| compound | symmetry | case | measured | theory | remark | result |
|---|---|---|---|---|---|---|
| B1 ZnO | - | - | ZnO (P63mc): saturation moment per atom 0.0045 μB (298 K, defect-induced, 480 nm sputtered oxygen-tuned film; thicker films diamagnetic, SQUID magnetometry) | r2SCAN+rVV10 | - | net magnetic moment 0.00 μB/atom |
| F-43m GaP(111)B on R-3m YOF(0001) | - | - | - | r2SCAN+rVV10 with HSE06 band edges | - | valence offset (film less substrate) 3.09 eV; conduction offset (film less substrate) -1.36 eV |
| film of In(101) (I4/mmm) on ZnSe(110) (F4̄3m) | - | - | In on ZnSe: Schottky barrier for electrons 0.91 eV (300 K) | r2SCAN+rVV10 with HSE06 band edges | this method failed a lab check: a barrier's change between two metals on one substrate | electron barrier 0.987 eV; hole barrier 1.35 eV |
| P21/m Pt6Si5(001) on P-421m AgYTe2(100) | - | - | - | r2SCAN+rVV10 | this method failed a lab check: work of separation | work of separation 1.36 J/m² |
| 1L MoS₂ supported on Ru(112̄0) | - | - | - | r2SCAN+rVV10 with HSE06 band edges | the sheet didn't stay whole; this method failed a lab check: a barrier's change between two contacts, against spectra | electron barrier 0.962 eV; hole barrier 1.12 eV |
| CuAu-I ordered InGaAs₂ | P4̄m2 | - | - | derived from HSE06 and from an estimate of the branch point (r2SCAN+rVV10) | - | shifted height of the branch point above the conduction-band bottom -0.28 eV |
| P(010) (Cmce)/Ba₂ZnN₂(110) (I4/mmm) stack | - | - | - | r2SCAN+rVV10 | - | work of separation 0.589 J/m²; shortest distance across 3.24 Å; interface dipole 1.71 eV |
| film of Pd(111) (Fm3̄m) on ThSiO₄(100) (I4₁/amd) | - | - | - | r2SCAN+rVV10 with HSE06 band edges | this method failed a lab check: a barrier's change between two metals on one substrate | electron barrier 3.47 eV; hole barrier 3.33 eV |
| GdAlO₃(100) (Pnma)/HfO₂(110) (Fm3̄m) interface | - | - | - | r2SCAN+rVV10 with HSE06 band edges | 4f levels left out | valence offset (film less substrate) -1.66 eV; conduction offset (film less substrate) -0.252 eV |
| P63mc GaN(11-20) on Cmc21 Ca3Ti2O7(100), fit 2 | - | - | - | r2SCAN+rVV10 with HSE06 band edges | - | valence offset (film less substrate) 2.23 eV; conduction offset (film less substrate) 1.40 eV |
| Pt(111) (Fm3̄m)/HfZrO₄(102̄) (P2₁) [ferroelectric hafnia (210)] stack | - | - | - | r2SCAN+rVV10 | this method failed a lab check: work of separation | work of separation 1.56 J/m² |
| Ba₃P₁₄(010) (P2₁/c)/Cu₂CdSiS₄(110) (Pmn2₁) interface | - | - | - | r2SCAN+rVV10 with HSE06 band edges | - | valence offset (film less substrate) -0.224 eV; conduction offset (film less substrate) -0.147 eV |
| α-GaO(OH) | - | (100) facet | - | r2SCAN+rVV10 | - | ionization energy 7.80 eV |
| Ba₃V₂O₈(0001) (R3̄m)/Ba₃P₂O₈(0001) (R3̄m) interface | - | - | - | r2SCAN+rVV10 with HSE06 band edges | - | valence offset (film less substrate) 0.0303 eV; conduction offset (film less substrate) -1.69 eV |
| KCl(100) (Fm3̄m)/SrGa₄O₇(001) (C2/c) interface | - | - | - | r2SCAN+rVV10 with HSE06 band edges | - | valence offset (film less substrate) -1.19 eV; conduction offset (film less substrate) 1.03 eV |
| interface of Si₀.₅₆₂₅Ge₀.₃₁₂₅Sn₀.₁₂₅ with Si₁₋ₓGeₓ (x = 0.53125) (substrate: Ge(001)) | - | - | - | HSE06+SOC | - | electron barrier from the first layer into the second -0.0792 eV; hole barrier from the first layer into the second -0.00726 eV; computed first layer's gap 0.767 eV; computed second layer's gap 0.681 eV |